Computed values

1. (101) face of alpha-cristobalite SiO2 with 2.4 O-bound trimethylsilyl groups and 2.4 OH groups per square nanometre, Al atom (bonded to 2 C and Cl, and to O of the surface) of intact adsorbed AlMe2Cl, coverage = 0.61/nm2: HSE06 ΔSCF on r2SCAN+rVV10 geometries (remark: its lab check passed, but had no case like this; one of several forms of this termination; its calibration, in a metal, may not carry over) core-level Al 2p3/2 binding energy (from the vacuum level of the adsorbate-free surface, calibrated to one measured line) 78.30 eV
2. N_O in amorphous In-Ga-Zn-O (In:Ga:Zn = 2:3:1), site-averaged value: HISS (remark: a learned potential made the glass; not checked against measurements, and a related check on crystals missed; a single hole may be bound too weakly) transition level below conduction band (+1/0) 1.44 eV, transition level below conduction band (0/-1) 1.47 eV, transition level above valence band (+1/0) 2.16 eV, transition level above valence band (0/-1) 2.12 eV
3. bare Ir(111) facet, reaction WCl5 → WCl4* + Cl* (dissociative adsorption), cell cross-section 1.02 nm² parallel to the surface: r2SCAN+rVV10 zero-point correction to the activation barrier (from the adsorbed state) -0.01 eV, zero-point correction to the transition-state energy (relative to the separated reactants) 0.02 eV, zero-point correction to the adsorption energy before reaction 0.04 eV, zero-point correction to the reaction energy (from the separated reactants to the product) 0.02 eV
4. Co replacing Si at the (011) twin boundary of C54-type TiSi2, solute coverage 0.88 nm⁻², axes a < b < c: r2SCAN (remark: not checked against measurements) segregation energy from the same sort of site in bulk TiSi2 (negative if bound) (most stable site) -0.53 eV
5. one K atom on substrate-free monolayer 1H-MoS2 with one vacant Mo site, TS for passing through the sheet: r2SCAN+rVV10 distance from the sheet's mid-plane 1.60 Å, Bader charge of K 0.76 e, Hirshfeld moment of K 0.01 μB, net spin moment 1 μB, shortest K-S distance 2.62 Å, shortest K-Mo distance 3.69 Å
6. bond scission in SiH2Cl* yielding SiH2* + Cl* on Si-terminated HfSi(210) (axes chosen so that b < c < a): harmonic transition-state theory on RPBE//rev-vdW-DF2 log10 of the forward rate constant in s⁻¹ (200 °C) 12.5, log10 of the forward rate constant in s⁻¹ (300 °C) 12.6, log10 of the forward rate constant in s⁻¹ (400 °C) 12.6, log10 of the backward rate constant in s⁻¹ (300 °C, per site at unit coverages) 8.0
7. amorphous In-Zn oxide (In:Zn = 1:1), Zn atom (bonded to 5 O; to 4 O without the defect; 2.73 Å from the defect) at interstitial H (charge -1; as a hydroxyl; nearest metals Zn at 2.4 Å, Zn at 2.6 Å, Zn at 2.7 Å, Zn at 2.7 Å and Zn at 2.9 Å): LAK on r2SCAN geometries (remark: such values missed their lab check; a learned potential made the glass; it may ionize in a larger cell; metals trap two of the electrons, and in HSE06 such forms are almost never as stable as charge +1; includes a lasting rearrangement of the glass) quadrupole coupling C_Q of ⁶⁷Zn 17.3 MHz
8. the aqueous cleavage of the Si-O bond of Si(OH)3-OB(OH)2 (a cluster model of borosilicate glass) by OH⁻, 3 further explicit waters, etchant at 1 mol/L, associative path: PBE0-D3(BJ)/SMD//B3LYP-D4 (remark: this method missed its lab check) Gibbs energy of the reactant complex relative to the separated reactants (25 °C) -31.3 kJ/mol, Gibbs energy of the first transition state relative to the separated reactants (Si-O forms and H transfer, 25 °C) 28.7 kJ/mol, Gibbs energy of the intermediate relative to the separated reactants (adduct, 25 °C) 3.4 kJ/mol, Gibbs energy of the second transition state relative to the separated reactants (Si-O breaks, 25 °C) 20.7 kJ/mol, Gibbs energy of the product complex relative to the separated reactants (25 °C) -31.9 kJ/mol
9. free-standing (211) slab of antipolar orthorhombic (Pbca) HfO2 with 4 cation layers, pristine surface, indexed using lattice parameters 10.0, 5.2 and 5.0 Å: r2SCAN+rVV10 (remark: the same calculation in HSE06 missed its lab check; the k-mesh can miss a band edge) ionisation energy (from the bulk band edge, mean of both faces) 7.60 eV
10. dissociation of gas-phase SiH2(PH3)⁺ into SiH(PH3)⁺ and H: ωB97M-V//ωB97X-D3(BJ) (remark: not checked against measurements) dissociation energy at 0 K 2.52 eV
11. complexation equilibrium [Ru(H2O)6]²⁺ + C3H2O4²⁻ ⇌ [Ru(C3H2O4)(H2O)4] + 2 H2O in water, ligand, in any protonation state: malonate: ωB97M-V/SMD//B3LYP-D4 with no outer waters (remark: this method missed its lab check; the method's mean absolute error on like measurements is 8.1 log units) log10 of the binding constant at 25 °C 15.3, standard Gibbs energy of reaction at 25 °C -87.3 kJ/mol
12. Cu (111), bare, reaction [C2H3O2]* + Ta(NMe2)5 → NMe2* + [C2H3O2]Ta(NMe2)4* (Ta(NMe2)5 = pentakis(dimethylamido)tantalum) at a full inhibitor layer of acetic acid (bound by AcOH → C2H3O2* + ½ H2; 6.7 per nm²), less one molecule per cell,, cell footprint 1.48 nm²: rev-vdW-DF2//r2SCAN+rVV10 (remark: not checked against measurements; a surface atom is drawn up, over an unknown barrier; from a constrained structure, not a true saddle; the constraint may raise the top) transition-state energy (relative to the separated reactants) 1.14 eV, activation barrier (from the adsorbed state) 1.79 eV